[r²SCAN] LiSiBO4 [I-4]: net magnetization = 0.00 Bohr magnetons per atom
[r²SCAN] Mo3NiLi2N6 [P6_322], (10-12) facet: work function = 4.40 eV
[r2SCAN+U] IrCoO3 [P6_3/mmc] (remark: the magnetic order is undecided): largest atom-resolved magnetic moment = 2.54 μ_B, spontaneous magnetization = 0.00 T, magnitude of the spin polarisation of the Fermi-level density of states = 0.00 %
[r2SCAN+U+rVV10] MnCuSBr [Pmn2_1]: V/N = 22.2 Å3/atom
[r²SCAN] Os7Ir3B10 [P-6m2], no spin: density ρ = 16.08 g/cc, cohesive energy (E_coh) = 7.25 eV atom⁻¹, N(E_F) = 0.241 per eV per atom
[r2SCAN+rVV10] SbSiSe4 [C2/m]: V/N = 27.6 Å3/atom
[r²SCAN] Sc3HfIrPt3BiSb3 [R3m], (11-23) surface (remark: may be polar): surface energy = 1.50 J/m^2
[r²SCAN] V2GeAs [P21/m], (10-1) surface: work function = 4.67 eV
[r2SCAN+rVV10] RbH2SeI [Pmma]: density ρ = 3.12 g/cc, energy above the convex hull of competing phases = 35 meV/atom, cohesive energy (E_coh) = 2.59 eV atom⁻¹
[r2SCAN+U] AlSc2FeO6 [P-6m2]: incompressibility = 202 GPa
[r²SCAN] Co4Cr2P3 [P-6]: energy above the convex hull of competing phases = 24 meV/atom, N(E_F) = 0.28 per eV per atom
[r²SCAN] Ga3Ge2 [C2]: net magnetization = 0.00 Bohr magnetons per atom